DFT results

AlN (aluminum nitride) (space group F-43m, #216), tensile axis ∥ [100], all other σij = 0; GGA-PBEsol; true tensile stress σ at ε = 1% 1.82 GPa; true tensile stress σ at ε = 2.5% 4.80 GPa; true tensile stress σ at ε = 5% 10.4 GPa; true tensile stress σ at ε = 7.5% 16.7 GPa; true tensile stress σ at ε = 10% 23.5 GPa; true tensile stress σ at ε = 12.5% 30.6 GPa
SiC (silicon carbide) (space group F-43m, #216), uniaxial deformation normal to the (100) planes, Poisson effect suppressed; GGA-PBEsol; true tensile stress σ at ε = 18% 60.3 GPa; true tensile stress σ at ε = 21% 67.9 GPa; true tensile stress σ at ε = 24% 74.7 GPa; true tensile stress σ at ε = 27% 80.6 GPa; true tensile stress σ at ε = 30% 85.4 GPa
BAs (boron arsenide) (space group F-43m, #216), uniaxial tension along [100] superimposed on a constant hydrostatic pressure of 8 GPa, other stress components relaxed, stress and strain relative to the hydrostatic state; r²SCAN; true tensile stress σ at ε = 30% 62.5 GPa; true tensile stress σ at ε = 32.5% 62.9 GPa; true tensile stress σ at ε = 35% 61.9 GPa; true tensile stress σ at ε = 37.5% 60.0 GPa
TiSi2 (titanium disilicide) (space group P6222, #180), C40-type, [0001] tensile loading, transverse and shear stresses relaxed; RPBE (remark: past the first instability in r2SCAN); true tensile stress σ at ε = 12.5% 28.5 GPa; true tensile stress σ at ε = 15% 30.6 GPa; true tensile stress σ at ε = 17.5% 31.7 GPa; true tensile stress σ at ε = 20% 31.9 GPa; true tensile stress σ at ε = 22.5% 31.4 GPa; true tensile stress σ at ε = 25% 30.0 GPa
HfC (space group Fm-3m), in tension along [110], other stresses relaxed; r²SCAN (remark: past the first instability in r2SCAN); true tensile stress σ at ε = 32.5% 59.7 GPa; true tensile stress σ at ε = 35% 58.6 GPa
Sb2Te3 (space group R-3m), tetradymite structure, in tension along [2-1-10], other stresses relaxed; rev-vdW-DF2; true tensile stress σ at ε = 1% 0.50 GPa; true tensile stress σ at ε = 2.5% 1.19 GPa; true tensile stress σ at ε = 5% 2.25 GPa
Ge (space group Fd-3m), ordered alloy with P on 1 of 16 Ge sites, neutral Ge15P cell of symmetry R3m, in tension along [111], other stresses relaxed; RPBE; true tensile stress σ at ε = 15% 9.24 GPa; true tensile stress σ at ε = 16.3% 9.29 GPa; true tensile stress σ at ε = 17.5% 9.25 GPa; true tensile stress σ at ε = 18.8% 8.99 GPa; true tensile stress σ at ε = 20% 8.50 GPa
VN (vanadium nitride) (space group Fm-3m, #225), tensile axis ∥ [100], all other σij = 0; r²SCAN (remark: in r2SCAN the structure is unstable, or nearly so, even before it's strained; run without spin, though a magnetic state lies lower at the highest stress); true tensile stress σ at ε = 15% 33.2 GPa; true tensile stress σ at ε = 17.5% 32.8 GPa; true tensile stress σ at ε = 20% 31.8 GPa
ZrAl3 (zirconium trialuminide) (space group I4/mmm, #139), D0₂₃ structure, uniaxial tension along [110], all other stresses relaxed; RPBE; true tensile stress σ at ε = 1% 2.06 GPa; true tensile stress σ at ε = 2.5% 4.81 GPa; true tensile stress σ at ε = 5% 8.58 GPa; true tensile stress σ at ε = 7.5% 11.4 GPa; true tensile stress σ at ε = 10% 13.3 GPa; true tensile stress σ at ε = 12.5% 14.6 GPa
NbAl3 (space group I4/mmm), D022 structure, under a constant hydrostatic pressure of 4 GPa, in tension along [001], other stresses relaxed, stress and strain counted from the hydrostatic state; GGA-PBEsol; true tensile stress σ at ε = 1% 2.86 GPa; true tensile stress σ at ε = 2.5% 6.98 GPa; true tensile stress σ at ε = 5% 13.3 GPa; true tensile stress σ at ε = 7.5% 18.8 GPa; true tensile stress σ at ε = 10% 23.5 GPa; true tensile stress σ at ε = 12.5% 27.4 GPa
WC (tungsten carbide) (space group P-6m2, #187), WC structure, uniaxial tensile stress along [0001] superimposed on a constant 8 GPa hydrostatic pressure, stress and strain measured from the pressurized state; RPBE (remark: past the first instability in r2SCAN); true tensile stress σ at ε = 15% 90.4 GPa; true tensile stress σ at ε = 17.5% 97.9 GPa; true tensile stress σ at ε = 20% 102.9 GPa; true tensile stress σ at ε = 22.5% 105.8 GPa; true tensile stress σ at ε = 25% 107.4 GPa; true tensile stress σ at ε = 27.5% 108.2 GPa
NbN (niobium nitride) (space group Fm-3m, #225), [111] tensile test under a steady hydrostatic tensile preload of 2 GPa, otherwise free to deform, stress and strain zeroed after preloading; GGA-PBEsol (remark: in r2SCAN the structure is unstable, or nearly so, even before it's strained); true tensile stress σ at ε = 12.5% 21.5 GPa; true tensile stress σ at ε = 15% 26.4 GPa; true tensile stress σ at ε = 17.5% 33.2 GPa; true tensile stress σ at ε = 20% 40.7 GPa; true tensile stress σ at ε = 22.5% 48.6 GPa; true tensile stress σ at ε = 25% 56.5 GPa
InP (indium phosphide) (space group F-43m, #216), ordered substitutional alloy with Be occupying 1/8 of the In sites, F-43m In7BeP8 cell, zero net charge, [111] tensile loading, transverse and shear stresses relaxed; RPBE; true tensile stress σ at ε = 1% 0.86 GPa; true tensile stress σ at ε = 2.5% 2.12 GPa; true tensile stress σ at ε = 5% 4.13 GPa; true tensile stress σ at ε = 7.5% 5.79 GPa; true tensile stress σ at ε = 8.1% 5.95 GPa; true tensile stress σ at ε = 8.8% 5.98 GPa
ZnS (zinc sulfide) (space group P63mc, #186), wurtzite, uniaxial tension along [0001], all other stress components relaxed; GGA-PBEsol; true tensile stress σ at ε = 14.1% 13.4 GPa; true tensile stress σ at ε = 14.6% 13.3 GPa; true tensile stress σ at ε = 15% 13.2 GPa; true tensile stress σ at ε = 15.6% 13.1 GPa; true tensile stress σ at ε = 16.2% 12.7 GPa; true tensile stress σ at ε = 17.5% 11.3 GPa
W (tungsten) (space group Im-3m, #229), ordered substitutional alloy with Se occupying 1/16 of the W sites, neutral W15Se supercell, space group Pm-3m, uniaxial tension along [100], transverse stresses relaxed; GGA-PBEsol; true tensile stress σ at ε = 1% 3.41 GPa; true tensile stress σ at ε = 2.5% 8.10 GPa; true tensile stress σ at ε = 5% 14.7 GPa; true tensile stress σ at ε = 7.5% 19.9 GPa; true tensile stress σ at ε = 10% 23.3 GPa; true tensile stress σ at ε = 12.5% 24.9 GPa
Co (cobalt) (space group P63/mmc, #194), tensile axis ∥ [10-10], all other σij = 0; GGA-PBEsol; true tensile stress σ at ε = 1% 3.08 GPa; true tensile stress σ at ε = 2.5% 7.40 GPa; true tensile stress σ at ε = 5% 13.9 GPa; true tensile stress σ at ε = 7.5% 19.3 GPa; true tensile stress σ at ε = 10% 23.7 GPa
InAs (indium arsenide) (space group F-43m, #216), tensile axis ∥ [211], all other σij = 0; r²SCAN; true tensile stress σ at ε = 15% 9.55 GPa; true tensile stress σ at ε = 17.5% 10.2 GPa; true tensile stress σ at ε = 20% 10.5 GPa; true tensile stress σ at ε = 21.2% 10.4 GPa; true tensile stress σ at ε = 22.5% 9.99 GPa
SnS2 (tin disulfide) (space group P-3m1, #164), 1T polytype, uniaxial tension along [2-1-10], all other stress components relaxed; optB88-vdW; true tensile stress σ at ε = 1% 1.02 GPa; true tensile stress σ at ε = 2.5% 2.40 GPa; true tensile stress σ at ε = 5% 4.34 GPa; true tensile stress σ at ε = 7.5% 5.85 GPa; true tensile stress σ at ε = 10% 7.08 GPa; true tensile stress σ at ε = 12.5% 8.03 GPa
RuAl (ruthenium aluminide) (space group Pm-3m, #221), tensile axis ∥ [210], all other σij = 0; RPBE (remark: past the first instability in r2SCAN); true tensile stress σ at ε = 17.5% 25.7 GPa; true tensile stress σ at ε = 18.1% 25.8 GPa; true tensile stress σ at ε = 18.8% 25.7 GPa; true tensile stress σ at ε = 19.1% 25.2 GPa; true tensile stress σ at ε = 19.4% 24.8 GPa; true tensile stress σ at ε = 20% 21.7 GPa
NbSi2 (niobium disilicide) (space group P6222, #180), C40-type, [2-1-10] tensile loading, transverse and shear stresses relaxed; RPBE; true tensile stress σ at ε = 1% 3.03 GPa; true tensile stress σ at ε = 2.5% 7.21 GPa; true tensile stress σ at ε = 5% 13.1 GPa; true tensile stress σ at ε = 7.5% 17.9 GPa; true tensile stress σ at ε = 10% 21.6 GPa; true tensile stress σ at ε = 12.5% 24.2 GPa
Ru (space group P63/mmc), ordered alloy with Zn on 1 of 16 Ru sites, neutral Ru15Zn cell of symmetry P-6m2, in tension along [0001], other stresses relaxed; RPBE; true tensile stress σ at ε = 15% 28.0 GPa; true tensile stress σ at ε = 17.5% 26.9 GPa
TiO2 (space group I41/amd), anatase structure, in tension along [100], other stresses relaxed; GGA-PBEsol; true tensile stress σ at ε = 1% 2.31 GPa; true tensile stress σ at ε = 2.5% 5.76 GPa
Si (space group P63/mmc), hexagonal-diamond structure, in tension along [2-1-10], other stresses relaxed; RPBE; true tensile stress σ at ε = 15% 16.5 GPa; true tensile stress σ at ε = 17.5% 18.0 GPa; true tensile stress σ at ε = 20% 19.0 GPa; true tensile stress σ at ε = 22.5% 19.3 GPa; true tensile stress σ at ε = 25% 18.9 GPa
NiAl (nickel monoaluminide) (space group Pm-3m, #221), [100] tensile test under a steady hydrostatic tensile preload of 2 GPa, otherwise free to deform, stress and strain zeroed after preloading; r²SCAN; true tensile stress σ at ε = 1% 1.02 GPa; true tensile stress σ at ε = 2.5% 2.28 GPa; true tensile stress σ at ε = 5% 4.20 GPa; true tensile stress σ at ε = 7.5% 5.75 GPa; true tensile stress σ at ε = 10% 6.89 GPa; true tensile stress σ at ε = 12.5% 8.01 GPa
CdS (space group F-43m), in tension along [100], other stresses relaxed; GGA-PBEsol (remark: past the first instability in r2SCAN); true tensile stress σ at ε = 40% 20.8 GPa; true tensile stress σ at ε = 42.5% 21.7 GPa; true tensile stress σ at ε = 45% 22.3 GPa; true tensile stress σ at ε = 47.5% 22.6 GPa; true tensile stress σ at ε = 50% 22.3 GPa; true tensile stress σ at ε = 52.5% 21.0 GPa
Ag (silver) (space group Fm-3m, #225), tensile axis ∥ [211], all other σij = 0; GGA-PBEsol; true tensile stress σ at ε = 1% 0.95 GPa; true tensile stress σ at ε = 2.5% 2.28 GPa; true tensile stress σ at ε = 5% 4.28 GPa; true tensile stress σ at ε = 7.5% 5.86 GPa
Cu (copper) (space group Fm-3m, #225), ordered substitutional alloy with Se occupying 1/16 of the Cu sites, neutral Cu15Se cell with Im-3m symmetry, [110] tension, lateral contraction and shears free to relax; RPBE; true tensile stress σ at ε = 10% 3.49 GPa
GaSb (gallium antimonide) (space group F-43m, #216), uniaxial deformation normal to the (111) planes, Poisson effect suppressed; GGA-PBEsol; true tensile stress σ at ε = 1.2% 1.23 GPa; true tensile stress σ at ε = 3% 2.93 GPa; true tensile stress σ at ε = 6% 5.39 GPa; true tensile stress σ at ε = 9% 7.32 GPa; true tensile stress σ at ε = 12% 8.74 GPa; true tensile stress σ at ε = 15% 9.50 GPa
AlP (space group F-43m), in tension along [100], other stresses relaxed; r²SCAN; true tensile stress σ at ε = 30% 32.8 GPa
Ni2Al3 (space group P-3m1), D513 structure, in tension along [0001], other stresses relaxed; GGA-PBEsol; true tensile stress σ at ε = 15% 21.2 GPa; true tensile stress σ at ε = 17.5% 22.3 GPa; true tensile stress σ at ε = 20% 22.7 GPa; true tensile stress σ at ε = 22.5% 22.7 GPa; true tensile stress σ at ε = 25% 22.3 GPa
PdSi (space group Pnma), MnP-type structure, axes b < a < c, in tension along [010], other stresses relaxed; r²SCAN; true tensile stress σ at ε = 1% 0.85 GPa; true tensile stress σ at ε = 2.5% 2.26 GPa; true tensile stress σ at ε = 5% 4.95 GPa; true tensile stress σ at ε = 7.5% 7.39 GPa; true tensile stress σ at ε = 10% 9.66 GPa; true tensile stress σ at ε = 12.5% 12.0 GPa
CoAl (space group Pm-3m), in tension along [221], other stresses relaxed; r²SCAN (remark: run without spin, though a magnetic state lies lower at the highest stress); true tensile stress σ at ε = 15% 31.5 GPa